DFT results

At the rVV10 level, a nanosheet of S4SnTi (constrained to the ZrSnS4 lattice) shows an ionization potential (IP) of 6.73 eV.

According to RPBE, GeO4W (I-4m2) has a density of electronic states g(E) within roughly 0.2 eV on either side of the Fermi level of 0.106 states/eV per atom.

At the MACE-MPA-0 (machine-learned potential) level, WC-type niobium nitride (P-6m2) (under biaxial strain of -0.8% in the (0001) plane) (remark: without LO-TO splitting) shows a highest phonon wavenumber at q = 0 (without LO–TO splitting) of 562 cm-1.

At the HSE06@PBE level, Al2O6PbZr (R32) shows a computed lowest direct bandgap of 4.359 eV.

At the PBEsol level, Ag6SnZn (Pmm2) (under biaxial strain of +2.4% in the (100) plane) (remark: doubtful) shows a strain-induced change in total energy of 8.399 meV atom⁻¹.

According to PET-OMat-S (machine-learned potential), Al2B3Sb5 (R3m) has an elastic stiffness coefficient c44 of 30.22 GPa, a νH of 0.267, an empirically estimated Vickers hardness of 5.502 GPa, a longitudinal wave velocity of the polycrystalline aggregate of 4.754 km s⁻¹, a shear sound speed (polycrystalline) of 2.679 km s⁻¹ and a Debye characteristic temperature from elastic data of 313.2 K.

At the PBEsol level, cassiterite (tin dioxide) shows a density ρ of 6.830 g cm⁻³, an average nearest-neighbor distance of 2.067 Å, a cell length a of 4.773 Å, a lattice constant c of 3.217 Å and an average Sn-site bond length (6 nearest neighbors) of 2.071 Å. As measured, it has a density of 6.8 g/cm³ (cassiterite (rutile type)) and a = 4.74, c = 3.19 Å (rutile).

At the PBE+D3(BJ) level, Ga6SSe3Te2 (Cm) shows an E_form of -0.48 eV atom⁻¹.

At the MACE-MPA-0 (machine-learned potential) level, HfMo2O8Sn (P-4m2) shows a volume per atom of 10.9 A^3/atom.

At the AM05 level, AuGeLu (P6_3mc) shows an E_form of -0.80 eV atom⁻¹.

At the r2SCAN level, HfZrN2 (P-3m1) (-0.75% uniaxial strain along [11-20]) shows a cell length a of 3.159 Å, a lattice constant c of 10.92 Å, a density ρ of 10.53 g cm⁻³, an average nearest-neighbor distance of 2.262 Å, a shortest N–neighbor distance in the first coordination shell of 2.250 Å and a longest N–X distance (X = first-shell neighbor) of 2.301 Å.

According to r2SCAN, CdSSeZn (Pmm2) has a volume per atom of 23.9 A^3/atom.